Calculated properties

| Compound | Symmetry | System | Functional | Remark | Electron effective mass [m0] |
|---|---|---|---|---|---|
| BaCdAsF | P4/nmm | +2% uniaxial strain along [001] | rev-vdW-DF2 | - | 0.19 |
| α-GaAsO4 | P3121 | +3% biaxial strain in the (11-20) plane, other dimensions held | PBE | - | 0.46 |
| MgLu2O4 | I4/mmm | - | SCAN | doubtful | 0.36 |
| MgTiO3 | P4mm | at 15 GPa | LDA | doubtful | 0.70 |
| PbAg₃P₇ | P2₁/m | - | PBEsol | doubtful: the gap is so narrow that the bands may be inverted | 0.35 |
| AlPb₂SbO₆ | P4/mmm | - | AM05 | - | 0.33 |
| AlNaRb₂F₆ | Fm3̄m | on the lattice of K2NaAlF6 | mBJ | - | 0.56 |
| SnZrO₄ | Pnc2 | on the lattice of TiSnO4 | PBE | - | 0.57 |
| GeF4 | I4/mmm | at 2 GPa | RPBE+D3 | - | 0.65 |
| W₂LaLiSe₈ | I4̄ | - | r²SCAN | - | 0.87 |
| TaRbCs₂S₈ | I4̄2m | - | PBE | - | 0.79 |
| AlGaInN₃ | P3m1 | -2.25% biaxial strain in the (0001) plane | PBE | - | 0.13 |
| spinel cadmium aluminum oxide | - | -1.6% uniaxial strain along [001] | LDA | - | 0.31 |
| Sc2TaVO8 | I-4 | -3% biaxial strain in the (001) plane | PBEsol | - | 3.32 |
| hexagonal LiO | P63/mmc | +1% uniaxial strain along [11-20], other dimensions held | PBEsol | - | 0.90 |
| Al₂LuLaO₆ | I4̄2m | +3% biaxial strain in the (001) plane | r²SCAN | - | 0.75 |